Calculated properties

Formula  Case  Theory  Remark  TS energy shift, covered minus clean surface, gas-referenced [eV]
reaction MoCp(CO)2(NO)* + O* → Mo(CO)2(NO)* + cyclo[CH(O)CHCHCHCH]* on Mo(110) precovered with 4.6 O per nm²  1.75 nm² cell  optB88-vdW//rev-vdW-DF2  the same calculation in rev-vdW-DF2 missed its lab check on clean surfaces' barriers; the clean surface's value is doubtful; only an estimate, as no saddle converged; the clean surface's cell may differ in width; further bonds break past the saddle  -0.22
reaction Ir(cod)(Cp)* → Ir(Cp)* + cod* on Ir(211) precovered with 5.5 H per nm²  1.82 nm² cell, cod: 1,5-cyclooctadiene  optB88-vdW//rev-vdW-DF2  the same calculation in rev-vdW-DF2 missed its lab check on clean surfaces' barriers; the barrier may be far too high, as the path may not begin at the reactant's lowest pose; the clean surface was searched harder than the layer; DFT didn't follow the whole path; the clean surface's value is doubtful  -1.70
reaction Ru(C2H5)Cp(CO)2* → Ru(C2H5)(CO)2* + (Cp)* on Ru(0001) precovered with 5.0 C2H5 per nm²  1.59 nm² cell  rev-vdW-DF2  this method missed its lab check on clean surfaces' barriers; the layer rearranges into a higher form than its reference, and a lower one may exist; the search may have missed a lower arrangement of the layer; only an estimate, as no saddle converged; it binds differently on the clean surface; the clean surface's value is doubtful  3.02